Calculated properties

amorphous InGaZnO4 (cooled at 3 K/ps), O atom (bonded to 1 In, 1 Ga and 1 Zn; 3.17 Å from the defect) at an O vacancy holding one H (charge +1; as H on metal; the missing O was bonded to 2 In, 1 Ga and 1 Zn; nearest metals In at 2.1 Å, Zn at 2.2 Å, Ga at 2.2 Å, In at 2.8 Å and Ga at 3.3 Å)
functional: r2SCAN
remark: such values missed their lab check; a learned potential made the glass; includes a lasting rearrangement of the glass
electric quadrupole coupling constant C_Q of the O-17 nucleus: 4.99 MHz
η (EFG): 0.34